Calculated properties

Crystal	Space group	System	Theory	Remark	Result
subsurface interstitial F under the Pd(111) surface	-	1.7 F atoms/nm², most stable site 2.15 to 4.3 Å deep	r2SCAN+rVV10 on rescaled rev-vdW-DF2 geometries	the same calculation in rev-vdW-DF2 missed its lab check on pure metals; a host atom moved far off its site	absorption energy E<sub>abs</sub> of F referenced to HF(g) − 1/2 H<sub>2</sub>(g) (negative when exothermic) 3.21 eV; energy relative to the adsorbed state F* 2.95 eV
Co substitution for Al at the Al-terminated θ-CuAl<sub>2</sub>(001) ∥ Ta-terminated WC-type TaN(0001) CSL interface	-	substituting for Al 3.6 Å from the interface plane, one solute atom per 1.08 nm², matched at 3:15 surface cells, rotated by 15°, TaN strained by 0.1% and -3.7%	r2SCAN	not checked against measurements; an idealized interface, with no sites tried inside the TaN; a lower, rearranged form isn't counted	solute segregation energy, referenced to a substitutional site in bulk CuAl<sub>2</sub> (negative values favour segregation) -0.57 eV
wurtzite GaN	P63mc	Al on Ga's site next to Mn on Ga's site, charge +1, spin 3/2, about C1 symmetry, nucleus: Al with 4 N at 1.88 to 1.90 Å, part of the defect, 3.21 Å from the atom with the most spin	HSE06	the isotropic part lacks core polarization	smallest-magnitude principal value of the ²⁷Al hyperfine tensor 5.18 MHz; principal ²⁷Al hyperfine coupling of second-largest magnitude 5.79 MHz; largest-magnitude principal component of A(²⁷Al) 7.78 MHz
amorphous InZnO_x (In/Zn = 2/1)	-	In atom (with a share of the trapped electrons; neighbours O at 2.11, 2.13 and 2.25 Å; nearest metal In at 2.80 Å; 1.73 Å from the defect) at an O vacancy (charge 0; the missing O was bonded to 3 In; nearest metals In at 1.7 Å, In at 2.3 Å, In at 2.5 Å, In at 3.0 Å and In at 3.2 Å)	r2SCAN	not checked against measurements; a learned potential made the glass; the structure isn't a minimum in HSE06; with the core hole its sign may differ	initial-state chemical shift of the In 1s binding energy from its mean in the defect-free film 0.57 eV; initial-state In 1s core-level shift (CLS) from the same atom's binding energy in the pristine structure 0.46 eV
H2O adsorbed on Ru(0001) precovered with 1.3 dmbd per nm²	-	1.59 nm² cell, dmbd: 2,3-dimethylbutadiene	rev-vdW-DF2	this method missed its lab check on clean surfaces; the clean surface's cell may differ in width	adsorption energy difference from the bare surface (positive if weaker) 0.04 eV
atomic I adsorbed on Ni/Si-terminated NiSi(111) precovered with 1.9 acac per nm²	-	1.54 nm² cell, acac: acetylacetonate	rev-vdW-DF2	-	minimum adsorbate–surface I–Si distance 2.57 Å
Sn diffusion in bulk Cu	-	-	PBEsol	the same calculation in r2SCAN missed its lab check	Q = E<sub>f</sub> + E<sub>m</sub> (E<sub>f</sub> = 0 if no defect must form) 1.78 eV
an N vacancy near the interface of SiO2 on the polar faces of GaN	-	5.9 Å into the GaN from interface 2, the N face, (000-1), of GaN against SiO2, at a site bonded to 4 Ga	HSE06	one site in one model; this method missed its lab check	U_eff = E(q+1) + E(q−1) − 2E(q) at q = +1 2.50 eV
neighbouring Nb_W + P_Se defect pair in a free-standing 2H-WSe<sub>2</sub> monolayer	-	-	HSE06	such sites, shapes and spins missed their lab check	Bader charge of the Nb atom in charge state -1 1.48 e; nearest-neighbour P–W distance in charge state -1 2.38 Å; Bader charge of the P atom in charge state -1 -0.65 e; M<sub>tot</sub> (spin only, q = -2) 0.0 μB; nearest-neighbour Nb–P distance in charge state -2 2.48 Å; Bader charge of the Nb atom in charge state -2 1.46 e
dimerized (100) surface of Si<sub>0.5</sub>Ge<sub>0.5</sub> with (2×1) periodicity and one chlorine atom adsorbed on each dimer atom	-	Al atom (in CH3AlCl; bonded to C and Cl, and to 2 Cl of the surface) of reacted AlMe2Cl (split into CH3AlCl2 (with Cl from the slab, on Cl) and CH3 (on Si)), at a coverage of 0.82/nm²	r2SCAN ΔSCF on r2SCAN+rVV10 geometries	its lab check passed, but had no case like this; one random arrangement of the alloy; its calibration, in a metal, may not carry over; other products may be lower	Al 2p3/2 binding energy (referenced to the vacuum level of the adsorbate-free surface, calibrated to one measured line) 79.74 eV
amorphous InZnO_x (In/Zn = 1/2)	-	O atom (bonded to 3 In and 1 Zn; 3.00 Å from the defect) at an O vacancy holding two H (charge 0; as two H on metals; the missing O was bonded to 1 In and 3 Zn; nearest metals Zn at 1.8 Å, In at 1.8 Å, Zn at 2.2 Å, Zn at 2.7 Å and In at 3.2 Å)	LAK on r2SCAN geometries	such values missed their lab check; a learned potential made the glass	NQCC C_Q for ¹⁷O 1.83 MHz
InF<sub>3</sub>(01-12) facet	-	ligand transfer F* + AlCl3 → Cl* + AlFCl2, which hands Cl to a top In atom (originally bonded to 6 F), 1.17 nm² surface cell	ωB97M-V//r2SCAN+rVV10	r2SCAN+rVV10 missed its lab check on barriers; a higher saddle may lie on the way; a lower path may exist; a more strongly bound state lies off this path	effective activation energy E<sub>a</sub>,eff (largest uphill climb from any state to a later one, desorption included) 1.86 eV
wurtzite aluminium nitride	-	Mg atom occupying an Al lattice site next to a C atom occupying a N lattice site, charge -1, spin 1/2, about C3v symmetry, nucleus: N with 3 Al at 1.84 to 1.86 Å and 1 Mg at 2.01 Å, 3.34 Å from the atom with the most spin, mean of 3 alike	r2SCAN on HSE06 geometries	in a test radical the isotropic part was over 25% off the all-electron value	¹⁴N Fermi contact hyperfine constant 3.59 MHz; nitrogen-14 anisotropic hyperfine parameter (A∥ − a)/2 1.41 MHz
one C atom filling a single Ti vacancy 0.8 Å beneath the Si/Ti-terminated (210) facet of TiSi	-	unit-cell axes b < c < a, C not retained on the lattice site	rev-vdW-DF2	run without spin, though it may be magnetic; metastable, as the impurity lies lower away from the site	Δz of C from the topmost clean-surface atoms (positive outward) -1.73 Å; C displacement from the ideal lattice site 1.63 Å; distance between C and the closest Si atom 1.92 Å; distance between C and the closest Ti atom 2.06 Å; C Bader charge -1.98 e; largest shift in a host atom's position 0.22 Å
cubic zirconium(III) nitride (ZrN)	Fm-3m	K atom occupying a Zr lattice site, rich limits from the elemental reference phases or the onset of spontaneous vacancy formation, neglecting secondary compound phases	RPBE on r2SCAN geometries	not checked against measurements	solution energy of K under Zr-rich conditions, relative to bulk K 4.09 eV; solution energy of K under N-rich conditions, relative to bulk K 2.12 eV
pseudomorphic Cu bilayer on the Mo(110) surface	-	-	r2SCAN+rVV10	the added element's arrangement is assumed	d-band center of surface-layer Cu relative to the Fermi level -2.27 eV